Computed values

| formula | space group | method | remark | result |
|---|---|---|---|---|
| Hf₄BN₂ | Cmcm | r2SCAN, for the best-conducting or the mean polarisation | above a zero of ε1 at 0.80 eV that is too damped to count | energy of the lowest plasmon for the best-conducting or the mean polarisation 19.84 eV |
| Sr3Mg4Ge4 | Immm | r2SCAN+rVV10 | - | net magnetic moment 0.00 μB/atom |